* bare GaN(10-10), Ti atom (bonded to 4 N, and to N of the surface) of intact adsorbed Ti(NMe2)4, coverage 1.01 per nm²: r²SCAN+rVV10 (remark: partly dissociated, with a bond stretched by over 18%) shortest bond length Ti-N 1.90 Å, longest bond length Ti-N 2.31 Å, bond length Ti-N (to the surface) 2.02 Å, height above the adsorbate-free surface's top heavy atom 2.1 Å